Calculated properties

Within HSE06 ΔSCF on r2SCAN+rVV10 geometries, a Si atom (in H2ISi; bonded to 2 H and I, and to As of the surface) of reacted SiH2I2 (split into H2ISi (on As) and I (on In)) on clean (110) surface of In0.5Ga0.5As (coverage 0.69 per nm²) (remark: its lab check passed, but had no case like this; the alloy is an ordered stand-in; other products may be lower) is found to have a binding energy E_b of the silicon 2p3/2 level with respect to the vacuum level of the surface without adsorbates (calibrated to one measured line) of 106.04 eV.
A surface Si atom (bonded to 4 Ni and Si, and to C of the adsorbate; 0.2 Å above the adsorbate-free surface's top heavy atom) beside intact adsorbed HCHO on bare NiSi(010), in the setting Pnma, whose b is the shortest axis (coverage 0.89 per nm²) was studied in r2SCAN ΔSCF on r2SCAN+rVV10 geometries (remark: its lab check passed, but had no case like this; the thin slab distorts; the surface is metastable, as it has a lower form), where its Si 2p3/2 core-level binding energy (CLBE, Fermi-level reference, aligned to one measured peak) equals 99.22 eV, its Si 2p3/2 binding energy shift relative to the substrate peak equals -0.34 eV, its initial-state Si 2p3/2 chemical shift referenced to the substrate signal equals -0.43 eV and its ΔBE_final(Si 2p3/2) vs. substrate peak equals 0.09 eV.
A Si atom (in C5H16NSi2; bonded to N and 2 C, and to N of the surface) of reacted SiMe3(NHSiMe3) (split into C5H16NSi2 (on Al and N) and CH3 (on Al)) on clean (10-10) surface of AlN (coverage 0.59 per nm²) was studied in HSE06 ΔSCF on r2SCAN+rVV10 geometries (remark: its lab check passed, but had no case like this; other products may be lower), where its binding energy E_b of the silicon 2p3/2 level with respect to the vacuum level of the surface without adsorbates (calibrated to one measured line) equals 106.27 eV.
A surface Si atom (bonded to 3 N, and to Cl of the adsorbate; 0.3 Å below the adsorbate-free surface's top heavy atom; Si-N 1.70 to 1.76 Å, Si-adsorbate Cl 2.08 Å; one of 2 alike) beside intact adsorbed Si2Cl6 on pristine (0001) facet of β-phase Si3N4 (coverage 0.67 per nm²) was studied in HSE06 ΔSCF on r2SCAN+rVV10 geometries (remark: its lab check passed, but had no case like this; the surface is metastable, as it has a lower form; partly dissociated, with a bond stretched by over 18%; at best metastable, as a reacted form is lower), where its binding energy E_b of the silicon 2p3/2 level with respect to the vacuum level of the surface without adsorbates (calibrated to one measured line) equals 107.89 eV and its Si 2p3/2 binding energy shift relative to the substrate peak equals 1.08 eV.